Calculated properties

At the DFT-HSE06 level, Hg5Cd5Te2S8 (I-4) shows a calculated band gap of 1.0 eV. At the DFT-r2SCAN level, monoclinic Yb2LuTaO6 (ytterbium lutetium tantalum oxide) (P21/c, No. 14) shows a calculated band gap of 0.6 eV. At the DFT-HSE06 level, monoclinic YBi15O24 (yttrium bismuth oxide) (Pm, No. 6) shows a calculated band gap of 2.4 eV. According to HSE06+D3, hexagonal AlTe (aluminum telluride) (P63/mmc, No. 194) has a calculated band gap of 1.1 eV. According to r²SCAN+rVV10, orthorhombic K2PdAs2 (potassium palladium arsenide) (Cmcm, No. 63) has a calculated band gap of 0.0 eV. According to DFT-HSE06, triclinic Tl2Ca11Ge17O48 (P1, No. 1) has a calculated band gap of 3.4 eV. According to DFT-HSE06, triclinic Bi2O2(SO3) (P1, No. 1) has a calculated band gap of 3.2 eV. According to DD-r²SCANH with spin-orbit coupling, HgCd3TeSe3 (R3m) has a calculated band gap of 1.0 eV. According to r²SCANh, triclinic Ag8InAl6MoF32 (P-1, No. 2) has a calculated band gap of 2.1 eV. At the DFT-r2SCAN level, trigonal LiAsTeO6 (P312, No. 149) shows a calculated band gap of 3.5 eV. According to r²SCAN+rVV10, rhombohedral BaSc6In7Te14 (barium scandium indium telluride) (R-3, No. 148) has a calculated band gap of 0.0 eV. At the DFT-HSE06 level, hexagonal AlNbO3 (aluminum niobium oxide) (P-6m2, No. 187) shows a calculated band gap of 1.9 eV. According to G0W0 with spin-orbit coupling, monoclinic Ga6SnO10F2 (Cm, No. 8) has a calculated band gap of 4.6 eV. At the DFT-HSE06 level, tetragonal Ti4MoSe4 (titanium molybdenum selenide) (I4/m, No. 87) shows a calculated band gap of 0.0 eV. At the DFT-HSE06 level, monoclinic CuPS2 (C2/c, No. 15) shows a calculated band gap of 1.9 eV. According to DFT-HSE06, tetragonal Sr3Cr4P4 (strontium chromium phosphide) (I4/mmm, No. 139) has a calculated band gap of 0.0 eV.